When Pb3O4 (Pbam) is calculated with B3PW91, the theoretical smallest direct gap is 2.955 eV and the median optical transition energy E_med is 7.067 eV. When Ba3SrZn3Cl14 (P31m) is calculated with GLLB-SC, the theoretical smallest direct gap is 6.573 eV. We ran r2SCAN+D3(BJ) on C7H5Cl2NO2 (P-1) (with the lattice vectors of C7H5Br2NO2) and found that its theoretical smallest direct gap is 3.011 eV. When ordered Cs1.5Li1.5As (R-3m) is calculated with DD-r2SCANH, the theoretical smallest direct gap is 2.605 eV.